First-principles data

| formula | system | method | remark | peak total electron-impact ionization cross section [Å²] | electron energy at the peak of the ionization cross section [eV] |
|---|---|---|---|---|---|
| gaseous YCl2 | name: yttrium dichloride | binary-encounter-Bethe (BEB) theory on G0W0 levels//ωB97X-D3(BJ) | not checked against measurements | 12.3 | 62 |